DFT results

* Y2MnCuC (space group P4/mmm): r2SCAN meta-GGA cell volume per atom 18.7 Å3/atom
* RbKS2 (space group P-62m): r2SCAN+rVV10 cell volume per atom 31.9 Å3/atom
* LaCuZnGe2 (space group I-4m2): r2SCAN meta-GGA cell volume per atom 18.8 Å3/atom
* Rh4AuAl5 (space group P4/mmm): r2SCAN meta-GGA cell volume per atom 13.8 Å3/atom